DFT results

r²SCAN+rVV10 run on SiO2(101) (α-cristobalite, 4.9 single silanols/nm²), loss peak (mostly the O-H stretch of OH bonded to Hf) in the infrared difference spectrum (after less before, reacting groups only, field normal to the surface, 20 cm-1 line width) of the step O-HfCl2(OH)* + H2O → O-HfCl(OH)2* + HCl (earlier: HfCl4 binds at O-H and loses Cl as HCl, then H2O replaces the grafted group's Cl with OH, releasing HCl), A_cell = 1.6 nm² (remark: not checked against measurements; the product may have lower forms) finished: integrated IR intensity of a single line as high as the loss peak, per cell = 7.2 km/mol
r²SCAN+rVV10 run on hydroxylated (1-102) surface of α-Al2O3 at OH coverages of 4.1 nm⁻² (terminal) and 4.1 nm⁻² (bridging), loss peak (mostly the bend of OH bonded to three Al) in the infrared difference spectrum (after less before, reacting groups only, field normal to the surface, 20 cm-1 line width) of the step O-H* + SiMe3(NMe2) → O-SiMe3* + HNMe2, A_cell = 1.2 nm² (remark: not checked against measurements; the product may have lower forms) finished: integrated IR intensity of a single line as high as the loss peak, per cell = 19 km/mol
r²SCAN+rVV10 run on hydroxylated monoclinic HfO2(001), with 7.6 bridging OH per nm², loss peak (mostly the O-H stretch of hydrogen-bonded OH bonded to two Hf) in the infrared difference spectrum (after less before, reacting groups only, field normal to the surface, 20 cm-1 line width) of the step O-H* + O-MoO2Cl* → (O)2MoO2* + HCl (earlier: MoO2Cl2 binds at O-H and loses Cl as HCl), 1.1 nm² cell (remark: not checked against measurements; the product may have lower forms) finished: integrated IR intensity of a single line as high as the loss peak, per cell = 2.4 km/mol
r²SCAN+rVV10 run on amorphous InGaZnO4 with 6.9 OH/nm², loss peak (mostly the O-H stretch of OH bonded to Ga) in the infrared difference spectrum (after less before, reacting groups only, field normal to the surface, 20 cm-1 line width) of the step O-H* + O-SiMe2(NMe2)* → (O)2SiMe2* + HNMe2 (earlier: SiMe2(NMe2)2 binds at O-H and loses NMe2 as HNMe2), A_cell = 1.2 nm² (remark: not checked against measurements; one small patch, and a learned potential made the glass; the product may have lower forms) finished: integrated IR intensity of a single line as high as the loss peak, per cell = 1.4 km/mol
r²SCAN+rVV10 run on Si(110):H with one H on every atop site, loss peak (mostly the Si-H stretch of SiH bonded to three Si) in the infrared difference spectrum (after less before, reacting groups only, field normal to the surface, 20 cm-1 line width) of the step Si-H* + SiMe3(NMe2) → Si-SiMe3* + HNMe2, A_cell = 1.3 nm² (remark: not checked against measurements; the product may have lower forms) finished: integrated IR intensity of a single line as high as the loss peak, per cell = 31 km/mol
r²SCAN+rVV10 run on a-Si3N4 surface (4.3 NH2 nm⁻², 4.3 NH nm⁻²), loss peak (mostly the N-H stretch of hydrogen-bonded NH bonded to two Si) in the infrared difference spectrum (after less before, reacting groups only, field normal to the surface, 20 cm-1 line width) of the step N-H* + Hf(NMe2)4 → N-Hf(NMe2)3* + HNMe2, A_cell = 1.2 nm² (remark: not checked against measurements; one small patch, and a learned potential made the glass; the product may have lower forms) finished: integrated IR intensity of a single line as high as the loss peak, per cell = 29 km/mol